- tetragonal BaSrTa2Ir2 [P4mm]: r²SCAN-L (remark: doubtful: it includes the strain energy of another functional's geometry) ΔH_mix relative to SrTaIr (P4/nmm) and BaTaIr (P4/nmm) 7.340 meV per atom